Computed values

According to DFT-PBEsol, orthorhombic Rb$_{4}$SnPbAs$_{4}$ (I222, no. 23) has a longitudinal sound speed in the polycrystalline material of 2.481 km s⁻¹, a transverse wave speed c$_{T}$ in a polycrystalline solid of 1.213 km s⁻¹ and an elastic Debye temperature θ$_{D}$ of 122.1 K.
According to PET-OMat-S (machine-learned potential), cubic MgTiPtZn (F$\bar{4}$3m, no. 216) has a longitudinal sound speed in the polycrystalline material of 4.610 km s⁻¹, a transverse wave speed c$_{T}$ in a polycrystalline solid of 2.355 km s⁻¹ and an elastic Debye temperature θ$_{D}$ of 312.4 K.